* short-circuited metal-insulator-metal stack (metal: Ag(111), insulator: wurtzite ZnO(0001)), 8 cation planes thick, fcc Ag strained to fit the film, abrupt single-domain model: RPBE on r2SCAN+rVV10 geometries (remark: the same calculation in HSE06 missed its lab check; sensitive to the k-mesh; a band edge is near the Fermi level in r2SCAN+rVV10, so carriers may spill into the film) electron barrier Φ_e at the interface with negative bound polarization charge -0.13 eV, electron Schottky barrier height with polarization pointing toward the interface -0.44 eV, E_F − E_V at the interface that the polarisation points away from 1.05 eV, p-type SBH (polarization into the interface) 1.36 eV
* short-circuited RuAl/KNbO3/RuAl (001) heterostructure with Ru-terminated RuAl and with KNbO3 in the tetragonal P4mm phase, 16 cation planes thick, ending in NbO2 below and KO above, CsCl-type RuAl strained to fit the film, abrupt single-domain model, polarized away from the top interface: PBEsol on r2SCAN+rVV10 geometries (remark: the same calculation in HSE06 missed its lab check; the electrode is strained by up to 5.8%; sensitive to the k-mesh; carriers spilled into the film in r2SCAN+rVV10, so barriers and fields reflect a pinned band edge, not the interface) electron barrier Φ_e at the interface with negative bound polarization charge 0.05 eV, electron Schottky barrier height with polarization pointing toward the interface -0.40 eV, E_F − E_V at the interface that the polarisation points away from 1.49 eV, p-type SBH (polarization into the interface) 1.95 eV
* short-circuited NiAl/PbZr0.5Ti0.5O3/NiAl (001) heterostructure with Ni-terminated NiAl and with PbZr0.5Ti0.5O3 in the tetragonal P4mm phase, 17 cation planes thick, ending in (Zr,Ti)O2, ordered alloy, CsCl-type NiAl strained to fit the film, abrupt single-domain model: LDA on r2SCAN+rVV10 geometries (remark: the same calculation in HSE06 missed its lab check; carriers spilled into the film in r2SCAN+rVV10, so barriers and fields reflect a pinned band edge, not the interface) electron barrier Φ_e at the interface with negative bound polarization charge 1.03 eV, electron Schottky barrier height with polarization pointing toward the interface -0.19 eV, E_F − E_V at the interface that the polarisation points away from 1.33 eV, p-type SBH (polarization into the interface) 2.55 eV
* wurtzite-type Ga0.67Sc0.33N(0001) capacitor with Ti-terminated TiC(111) electrodes at zero bias, 8 cation planes thick, ordered alloy with zigzag chains of the rarer cation, rock-salt TiC strained to fit the film, single domain: RPBE on r2SCAN+rVV10 geometries (remark: the same calculation in HSE06 missed its lab check; the electrode is strained by up to 6.3%; an interface reacted; rough, as the potential in the film isn't linear) electron barrier Φ_e at the interface with negative bound polarization charge 1.07 eV, electron Schottky barrier height with polarization pointing toward the interface 0.60 eV, E_F − E_V at the interface that the polarisation points away from 2.07 eV, p-type SBH (polarization into the interface) 2.54 eV
* a shorted capacitor of tetragonal (P4mm) BaTiO3 (001) between Fe(001) electrodes, 16 cation planes thick, ending in TiO2 below and BaO above, bcc Fe strained to fit the film, abrupt single-domain model, polarized away from the top interface, reached by spontaneous reversal from the opposite polarity: HSE06 band edges on the r2SCAN+rVV10 line-up (remark: this method missed its lab check; carriers spilled into the film in r2SCAN+rVV10, so barriers and fields reflect a pinned band edge, not the interface) electron barrier Φ_e at the interface with negative bound polarization charge 0.28 eV, electron Schottky barrier height with polarization pointing toward the interface 0.25 eV, E_F − E_V at the interface that the polarisation points away from 3.05 eV, p-type SBH (polarization into the interface) 3.08 eV
* a shorted capacitor of tetragonal (P4mm) PbTiO3 (001) between O-ended IrO2(110) electrodes, 11 cation planes thick, ending in TiO2, rutile IrO2 strained to fit the film, abrupt single-domain model: TASK on r2SCAN+rVV10 geometries (remark: the same calculation in HSE06 missed its lab check; an electrode reconstructed; a band edge is near the Fermi level in r2SCAN+rVV10, so carriers may spill into the film) electron barrier Φ_e at the interface with negative bound polarization charge 2.14 eV, electron Schottky barrier height with polarization pointing toward the interface 1.57 eV, E_F − E_V at the interface that the polarisation points away from 0.37 eV, p-type SBH (polarization into the interface) 0.94 eV
* shorted metal/AlN/metal structure ((0001)-oriented wurtzite film, Ru(0001) electrodes), 8 cation planes thick, hcp Ru strained to fit the film, abrupt single-domain model, with 1/3 N added for each outermost cation at its top interface, polarized away from the top interface: RPBE on r2SCAN+rVV10 geometries (remark: the same calculation in HSE06 missed its lab check) electron barrier Φ_e at the interface with negative bound polarization charge 2.12 eV, electron Schottky barrier height with polarization pointing toward the interface 2.79 eV, E_F − E_V at the interface that the polarisation points away from 2.24 eV, p-type SBH (polarization into the interface) 1.57 eV
* shorted capacitor of wurtzite Al0.67Sc0.33N (0001) on Ti-ended TiN(111) and under W(110), 8 cation planes thick, ordered alloy with zigzag chains of the rarer cation, rock-salt TiN and bcc W strained to fit the film, abrupt single-domain model, polarized toward the top interface: RPBE on r2SCAN+rVV10 geometries (remark: the same calculation in HSE06 missed its lab check; the bottom electrode is strained by up to 5.6%) electron barrier Φ_e at the interface with negative bound polarization charge 0.60 eV, electron Schottky barrier height with polarization pointing toward the interface 1.35 eV, E_F − E_V at the interface that the polarisation points away from 2.43 eV, p-type SBH (polarization into the interface) 1.68 eV
* a shorted capacitor of tetragonal (P42/nmc) ZrO2 (100) between N-ended TiN(111) electrodes, 8 cation planes thick, clamped to the polar phase's lattice, pseudocubic indices, fourfold axis in the plane along the polar phase's long axis, rock-salt TiN strained to fit the film, abrupt single-domain model: PBEsol on r2SCAN+rVV10 geometries (remark: the same calculation in HSE06 missed its lab check; an electrode reconstructed) mean of the top- and bottom-electrode barrier heights for electrons 1.56 eV, hole injection barrier averaged over the top and bottom electrodes 2.47 eV
* wurtzite-type Al0.67Sc0.33N(0001) capacitor with Ti-terminated TiN(111) electrodes at zero bias, 8 cation planes thick, ordered alloy with zigzag chains of the rarer cation, rock-salt TiN strained to fit the film, abrupt single-domain model, with Pt in place of the metal of the electrode's first plane at its top interface, polarized toward the top interface: PBEsol on r2SCAN+rVV10 geometries (remark: the same calculation in HSE06 missed its lab check; the electrode is strained by up to 5.6%; an electrode reconstructed) electron barrier Φ_e at the interface with negative bound polarization charge 0.50 eV, electron Schottky barrier height with polarization pointing toward the interface 1.99 eV, E_F − E_V at the interface that the polarisation points away from 2.38 eV, p-type SBH (polarization into the interface) 0.89 eV
* a shorted capacitor of polar (Pca21) ZrO2 (111) between Ru(0001) electrodes, 6 cation planes thick, hcp Ru strained to fit the film, abrupt single-domain model, polarization counted from cubic fluorite, with 1/2 O removed for each outermost cation at its top interface, polarized toward the top interface: r2SCAN+rVV10 (remark: the same calculation in HSE06 missed its lab check) electron barrier Φ_e at the interface with negative bound polarization charge 1.56 eV, electron Schottky barrier height with polarization pointing toward the interface 1.42 eV, E_F − E_V at the interface that the polarisation points away from 2.83 eV, p-type SBH (polarization into the interface) 2.96 eV
* wurtzite-type Zn0.67Mg0.33O(0001) capacitor with Si-terminated NiSi2(111) electrodes at zero bias, 8 cation planes thick, ordered alloy with zigzag chains of the rarer cation, fluorite-type NiSi2 strained to fit the film, abrupt single-domain model: RPBE on r2SCAN+rVV10 geometries (remark: the same calculation in HSE06 missed its lab check; carriers spilled into the film in r2SCAN+rVV10, so barriers and fields reflect a pinned band edge, not the interface) electron barrier Φ_e at the interface with negative bound polarization charge -0.30 eV, electron Schottky barrier height with polarization pointing toward the interface -0.32 eV, E_F − E_V at the interface that the polarisation points away from 2.14 eV, p-type SBH (polarization into the interface) 2.17 eV
* polar o-phase (Pca21) Hf0.5Zr0.5O2 (001) layer between two grounded Si-terminated CoSi2 (001) contacts, 8 cation planes thick, ordered alloy, fluorite-type CoSi2 strained to fit the film, abrupt single-domain model, polarization counted from cubic fluorite, with 1/2 H added for each outermost cation at its top interface, polarized away from the top interface: HSE06 band edges on the r2SCAN+rVV10 line-up (remark: this method missed its lab check; the electrode is strained by up to 5.1%) electron barrier Φ_e at the interface with negative bound polarization charge 1.81 eV, electron Schottky barrier height with polarization pointing toward the interface 1.95 eV, E_F − E_V at the interface that the polarisation points away from 3.93 eV, p-type SBH (polarization into the interface) 3.79 eV
* metal–ferroelectric–metal stack (P4mm PbTiO3 (001) film, VN (001) electrodes, short-circuited), 16 cation planes thick, ending in TiO2 below and PbO above, rock-salt VN strained to fit the film, abrupt single-domain model, polarized toward the top interface: PBEsol on r2SCAN+rVV10 geometries (remark: the same calculation in HSE06 missed its lab check; the electrode is strained by up to 5.3%; sensitive to spin; carriers spilled into the film in r2SCAN+rVV10, so barriers and fields reflect a pinned band edge, not the interface; electrons in the film probably pin an interface's barrier) electron barrier Φ_e at the interface with negative bound polarization charge 0.02 eV, electron Schottky barrier height with polarization pointing toward the interface -0.12 eV, E_F − E_V at the interface that the polarisation points away from 1.67 eV, p-type SBH (polarization into the interface) 1.82 eV
* a shorted capacitor of wurtzite GaN (0001) between IrO2-ended SrIrO3(001) electrodes, 8 cation planes thick, cubic perovskite SrIrO3 strained to fit the film, single domain: PBEsol on r2SCAN+rVV10 geometries (remark: the same calculation in HSE06 missed its lab check; an electrode reconstructed; an interface reacted; sensitive to spin; in GaN, electron barriers came out too high and hole barriers too low) electron barrier Φ_e at the interface with negative bound polarization charge 0.95 eV, electron Schottky barrier height with polarization pointing toward the interface 0.78 eV, E_F − E_V at the interface that the polarisation points away from 0.97 eV, p-type SBH (polarization into the interface) 1.14 eV
* short-circuited metal-insulator-metal stack (metal: W(110), insulator: wurtzite Al0.67Sc0.33N(0001)), 8 cation planes thick, ordered alloy with zigzag chains of the rarer cation, bcc W strained to fit the film, abrupt single-domain model, with 1/3 N added for each outermost cation at its top interface, polarized away from the top interface: TASK on r2SCAN+rVV10 geometries (remark: the same calculation in HSE06 missed its lab check) electron barrier Φ_e at the interface with negative bound polarization charge 1.64 eV, electron Schottky barrier height with polarization pointing toward the interface 1.87 eV, E_F − E_V at the interface that the polarisation points away from 2.32 eV, p-type SBH (polarization into the interface) 2.10 eV
* wurtzite-type Al0.75Y0.25N(0001) capacitor with Ta-terminated TaC(111) electrodes at zero bias, 8 cation planes thick, ordered alloy with zigzag chains of the rarer cation, rock-salt TaC strained to fit the film, abrupt single-domain model: HSE06 band edges on the r2SCAN+rVV10 line-up (remark: this method missed its lab check; the electrode is strained by up to 6.2%) electron barrier Φ_e at the interface with negative bound polarization charge 0.99 eV, electron Schottky barrier height with polarization pointing toward the interface 1.27 eV, E_F − E_V at the interface that the polarisation points away from 3.05 eV, p-type SBH (polarization into the interface) 2.77 eV
* short-circuited metal-insulator-metal stack (metal: Mo(110), insulator: wurtzite Al0.67Sc0.33N(0001)), 8 cation planes thick, ordered alloy with zigzag chains of the rarer cation, bcc Mo strained to fit the film, abrupt single-domain model, with 1 N removed and 1 O added for each outermost cation at its top interface, polarized toward the top interface: TASK on r2SCAN+rVV10 geometries (remark: the same calculation in HSE06 missed its lab check) electron barrier Φ_e at the interface with negative bound polarization charge 1.19 eV, electron Schottky barrier height with polarization pointing toward the interface 1.20 eV, E_F − E_V at the interface that the polarisation points away from 2.65 eV, p-type SBH (polarization into the interface) 2.64 eV
* ferroelectric Pca2_1 Hf0.5Zr0.5O2(001) film sandwiched between W(110) electrodes under short-circuit conditions, 8 cation planes thick, ordered alloy, bcc W strained to fit the film, abrupt single-domain model, polarization counted from cubic fluorite, with Sc in place of all the outermost cations and 1/2 O removed for each outermost cation at its top interface, polarized toward the top interface: HSE06 band edges on the r2SCAN+rVV10 line-up (remark: this method missed its lab check; the film became distorted at an interface) electron barrier Φ_e at the interface with negative bound polarization charge 1.82 eV, electron Schottky barrier height with polarization pointing toward the interface 1.21 eV, E_F − E_V at the interface that the polarisation points away from 3.93 eV, p-type SBH (polarization into the interface) 4.54 eV
* a shorted capacitor of polar (Pca21) Hf0.5Zr0.5O2 (001) between Ta-ended TaN(111) electrodes, 8 cation planes thick, ordered alloy, rock-salt TaN strained to fit the film, abrupt single-domain model, polarization counted from cubic fluorite, with 1 O removed for each outermost cation at its top interface, polarized toward the top interface: r2SCAN+rVV10 (remark: the same calculation in HSE06 missed its lab check; an electrode reconstructed) electron barrier Φ_e at the interface with negative bound polarization charge 0.94 eV, electron Schottky barrier height with polarization pointing toward the interface 0.50 eV, E_F − E_V at the interface that the polarisation points away from 3.65 eV, p-type SBH (polarization into the interface) 4.09 eV
* shorted MIM capacitor with Ir(110) electrodes and a tetragonal (P42/nmc) ZrO2(100) dielectric, 8 cation planes thick, clamped to the polar phase's lattice, pseudocubic indices, fourfold axis in the plane along the polar phase's long axis, fcc Ir strained to fit the film, abrupt single-domain model: LDA on r2SCAN+rVV10 geometries (remark: the same calculation in HSE06 missed its lab check) mean of the top- and bottom-electrode barrier heights for electrons 1.54 eV, hole injection barrier averaged over the top and bottom electrodes 2.46 eV
* a shorted capacitor of tetragonal (P4mm) KNbO3 (001) between SrO-ended SrMoO3(001) electrodes, 17 cation planes thick, ending in NbO2, cubic perovskite SrMoO3 strained to fit the film, started as one domain, polarity named as it started: spin-polarized r2SCAN+rVV10 on geometries relaxed without spin (remark: the same calculation in HSE06 missed its lab check; the film split into two opposed domains, so its polarization and field are only means; sensitive to the k-mesh; carriers spilled into the film in r2SCAN+rVV10, so barriers and fields reflect a pinned band edge, not the interface; rough, as the potential in the film isn't linear) electron barrier Φ_e at the interface with negative bound polarization charge -0.39 eV, electron Schottky barrier height with polarization pointing toward the interface -0.36 eV, E_F − E_V at the interface that the polarisation points away from 2.35 eV, p-type SBH (polarization into the interface) 2.31 eV
* shorted metal-ferroelectric-metal structure of Pca2_1 Hf0.5Zr0.5O2(001) with Ti-terminated TiN(111) as top and bottom electrodes, 8 cation planes thick, ordered alloy, rock-salt TiN strained to fit the film, abrupt single-domain model, polarization counted from cubic fluorite, with 1/6 O added for each outermost cation at its top interface, polarized toward the top interface: r2SCAN+rVV10 (remark: the same calculation in HSE06 missed its lab check; sensitive to spin) electron Schottky barrier height with polarization pointing toward the interface 0.73 eV
* shorted metal-ferroelectric-metal structure of Pca2_1 ZrO2(001) with Zr-terminated ZrB2(0001) as top and bottom electrodes, 8 cation planes thick, AlB2-type ZrB2 strained to fit the film, abrupt single-domain model, polarization counted from cubic fluorite: RPBE on r2SCAN+rVV10 geometries (remark: the same calculation in HSE06 missed its lab check; the film became distorted at an interface) electron barrier Φ_e at the interface with negative bound polarization charge 0.77 eV, electron Schottky barrier height with polarization pointing toward the interface 0.37 eV, E_F − E_V at the interface that the polarisation points away from 3.15 eV, p-type SBH (polarization into the interface) 3.55 eV
* short-circuited Pt(001)/BaTiO3(001)/Pt(001) capacitor with a tetragonal P4mm film, 17 cation planes thick, ending in BaO, fcc Pt strained to fit the film, abrupt single-domain model, with La in place of all the outermost cations at its top interface, polarized away from the top interface, reached by spontaneous reversal from the opposite polarity: HSE06 band edges on the r2SCAN+rVV10 line-up (remark: this method missed its lab check) electron barrier Φ_e at the interface with negative bound polarization charge 1.43 eV, electron Schottky barrier height with polarization pointing toward the interface 1.59 eV, E_F − E_V at the interface that the polarisation points away from 1.91 eV, p-type SBH (polarization into the interface) 1.74 eV
* a shorted capacitor of wurtzite AlN (0001) between Al(111) electrodes, 12 cation planes thick, fcc Al strained to fit the film, abrupt single-domain model: r2SCAN+rVV10 (remark: the same calculation in HSE06 missed its lab check; an electrode reconstructed) electron barrier Φ_e at the interface with negative bound polarization charge 2.23 eV, electron Schottky barrier height with polarization pointing toward the interface 2.35 eV, E_F − E_V at the interface that the polarisation points away from 2.70 eV, p-type SBH (polarization into the interface) 2.58 eV
* a shorted capacitor of polar (Pca21) Hf0.5Zr0.5O2 (111) between Ru(0001) electrodes, 6 cation planes thick, ordered alloy, hcp Ru strained to fit the film, abrupt single-domain model, polarization counted from cubic fluorite, with Ge in place of all the outermost cations at its top interface, polarized toward the top interface: LDA on r2SCAN+rVV10 geometries (remark: the same calculation in HSE06 missed its lab check; the film became distorted at an interface) electron barrier Φ_e at the interface with negative bound polarization charge 1.51 eV, electron Schottky barrier height with polarization pointing toward the interface 1.96 eV, E_F − E_V at the interface that the polarisation points away from 2.44 eV, p-type SBH (polarization into the interface) 1.99 eV
* ferroelectric Pca2_1 ZrO2(001) film sandwiched between W(110) electrodes under short-circuit conditions, 8 cation planes thick, bcc W strained to fit the film, abrupt single-domain model, polarization counted from cubic fluorite, with 1/2 O added for each outermost cation at its top interface, polarized away from the top interface: TASK on r2SCAN+rVV10 geometries (remark: the same calculation in HSE06 missed its lab check) electron barrier Φ_e at the interface with negative bound polarization charge 1.83 eV, electron Schottky barrier height with polarization pointing toward the interface 2.25 eV, E_F − E_V at the interface that the polarisation points away from 3.29 eV, p-type SBH (polarization into the interface) 2.87 eV
* a shorted capacitor of tetragonal (P4mm) PbZr0.5Ti0.5O3 (001) between VN(001) electrodes, 17 cation planes thick, ending in PbO, ordered alloy, rock-salt VN strained to fit the film, abrupt single-domain model: PBEsol with a finer k-mesh on r2SCAN+rVV10 geometries (remark: the same calculation in HSE06 missed its lab check; carriers spilled into the film in r2SCAN+rVV10, so barriers and fields reflect a pinned band edge, not the interface) electron barrier Φ_e at the interface with negative bound polarization charge -0.06 eV, electron Schottky barrier height with polarization pointing toward the interface 0.46 eV, E_F − E_V at the interface that the polarisation points away from 2.45 eV, p-type SBH (polarization into the interface) 1.93 eV
* short-circuited metal-ferroelectric-metal capacitor of P4mm KNbO3(001) with NbO2-terminated SrNbO3(001) as the metal, 17 cation planes thick, ending in KO, cubic perovskite SrNbO3 strained to fit the film, started as one domain, polarity named as it started: TASK on r2SCAN+rVV10 geometries (remark: the same calculation in HSE06 missed its lab check; the film split into two opposed domains, so its polarization and field are only means; sensitive to the k-mesh; carriers spilled into the film in r2SCAN+rVV10, so barriers and fields reflect a pinned band edge, not the interface; rough, as the potential in the film isn't linear) electron barrier Φ_e at the interface with negative bound polarization charge -0.44 eV, electron Schottky barrier height with polarization pointing toward the interface -0.42 eV, E_F − E_V at the interface that the polarisation points away from 2.84 eV, p-type SBH (polarization into the interface) 2.83 eV
* a shorted capacitor of tetragonal (P4mm) PbTiO3 (001) between Ru-ended RuAl(001) electrodes, 16 cation planes thick, ending in TiO2 below and PbO above, CsCl-type RuAl strained to fit the film, abrupt single-domain model, polarized toward the top interface: TASK on r2SCAN+rVV10 geometries (remark: the same calculation in HSE06 missed its lab check; the electrode is strained by up to 8.0%) electron barrier Φ_e at the interface with negative bound polarization charge 0.98 eV, electron Schottky barrier height with polarization pointing toward the interface 0.61 eV, E_F − E_V at the interface that the polarisation points away from 1.57 eV, p-type SBH (polarization into the interface) 1.93 eV
* shorted capacitor of polar (Pca21) Hf0.5Zr0.5O2 (001) on Ti-ended TiN(111) and under Ir(111), 8 cation planes thick, ordered alloy, rock-salt TiN and fcc Ir strained to fit the film, abrupt single-domain model, polarization counted from cubic fluorite, polarized away from the top interface: spin-polarized r2SCAN+rVV10 on geometries relaxed without spin (remark: the same calculation in HSE06 missed its lab check; the top electrode is strained by up to 6.9%; the film became distorted at an interface) electron barrier Φ_e at the interface with negative bound polarization charge 2.10 eV, electron Schottky barrier height with polarization pointing toward the interface 0.46 eV, E_F − E_V at the interface that the polarisation points away from 2.46 eV, p-type SBH (polarization into the interface) 4.09 eV